formula	symmetry	system	method	result
TiRh4In2Ga	P4/mmm, #123	-	DFT-PBEsol	volume 15 Å3/atom
(010) Mg5VO6 surface	C2/m, #12	4.5 Å film	DFT-HSE06	magnetic moment 0.2 μB per atom
Sc3Ge4	Cmcm	neutral Ge-on-Sc antisite (8-fold site), 42-atom cell	r²SCAN+rVV10	N(E) within ~0.4 eV of E_F 0.354 states/eV per atom
(100) BaMg2AuSi surface	I4mm, #107	4.5 Å film	HSEsol	electron work function 2.5 eV
Ti2Ru3Ga	P4/mmm, #123	-	PET-OMat-S (machine-learned potential)	C44 82.05 GPa; polycrystalline Poisson's ratio ν (Hill average) 0.291; longitudinal wave speed c_L in a polycrystal 6.056 km/s; S-wave velocity of the polycrystalline material 3.286 km/s; elastic-constant Debye temperature T_D 448.9 K
(0001) Mg3Zr4 surface	P63/m, #176	9.9 Å film	DFT-r2SCAN	N(E) within ~0.2 eV of E_F 1.016 states/eV per atom
(010) Ga5P4Sb surface	Cm, #8	3.9 Å film	DFT-HSE06	mean nearest-neighbor separation 2.323 angstrom; film thickness (nucleus to nucleus) 3.350 angstrom; minimum distance between any two atoms 2.286 angstrom
NaHSe	Ama2, #40	-	DFT-PBEsol	compression modulus 11 GPa